1. HfTi3S3Se5 [Pm, #6]: HSE06+D3(BJ) (remark: doubtful) calculated band gap Eg 0.30 eV
2. 2H-SiC [P63mc, #186], starting from the wurtzite structure: HSE06 hybrid DFT calculated band gap Eg 3.18 eV [measured: band gap 3.3 eV (2H, 298 K, indirect, approximate)]
3. Be2STe [I-42d], +1.2% biaxial strain in the (001) plane: mBJ calculated band gap Eg 2.90 eV
4. Sn7C [Pmm2], -0.75% uniaxial strain along [001]: DFT (PBEsol) calculated band gap Eg 0.00 eV
5. CsYIn2I2Br4 [P1]: HSE06 hybrid DFT calculated band gap Eg 2.68 eV
6. TiGaSb [P4/nmm]: r2SCAN meta-GGA calculated band gap Eg 0.00 eV
7. chalcopyrite CuInS2 [I-42d]: GW (G0W0 from HSE06) calculated band gap Eg 1.04 eV [measured: band gap 1.5 eV (chalcopyrite, 298 K)]
8. NaAgS [P-6m2]: HSE06 hybrid DFT calculated band gap Eg 0.68 eV
9. ZrTi3N2S2 [P3m1, #156]: DFT-LDA calculated band gap Eg 0.00 eV
10. ordered In0.5Al0.5N [I-42d, #122], under uniaxial strain of -1.5% in the [001] direction, other dimensions fixed: revPBE0 calculated band gap Eg 3.30 eV [measured: In0.5Al0.5N (alloy, wurtzite, P63mc): optical gap 2.56 eV (film, sputtered on sapphire, degenerate n-type 10^20-10^21 cm-3, Burstein-Moss shifted)]
11. intermetallic Fe3GaAl2 [P4/mmm, #123], (001) biaxial strain, ε∥ = -3.6%, ε⊥ = 0: HSE06 hybrid DFT calculated band gap Eg 0.00 eV
12. Ga2PBi [P3m1, #156]: HISS calculated band gap Eg 0.00 eV
13. ruthenium aluminum germanide (Ru4Al3Ge) [Im-3m, #229]: HSE06 hybrid DFT calculated band gap Eg 0.00 eV
14. In5N2AsSb2 [Cm, #8]: HSE06 hybrid DFT calculated band gap Eg 0.00 eV
15. InSn2 [I4/mmm]: rMS-RPBEl calculated band gap Eg 0.00 eV
16. Sn2Ge2PAs3 [C2]: BLYP calculated band gap Eg 0.00 eV
17. CaLaRh2 [Fm-3m]: HSE06 hybrid DFT calculated band gap Eg 0.00 eV
18. NaLi3B2F10 [C2/m, #12]: DFT-LDA calculated band gap Eg 7.10 eV
19. Si2SeO3 [C2, #5]: DD-PBE0 calculated band gap Eg 6.48 eV
20. AlBP2 [R3m, #160], +2% axial strain in the [0001] direction: DFT-LDA (remark: doubtful: the gap is so narrow that the bands may be crossed or inverted) calculated band gap Eg 0.14 eV
21. Sn3TeSe8 [R-3m]: HSE06 hybrid DFT (remark: doubtful) calculated band gap Eg 0.34 eV
22. TiNbSe [P4/nmm]: HSE06+D3(BJ) calculated band gap Eg 0.00 eV
23. CuAgIn2Se2Te2 [P1], +2.25% shear strain between [010] and [100]: HSE06 hybrid DFT calculated band gap Eg 0.89 eV
24. MoGeO2 [R-3m, #166], -1% axial strain in the [11-20] direction: PBEsol+DMFT calculated band gap Eg 0.00 eV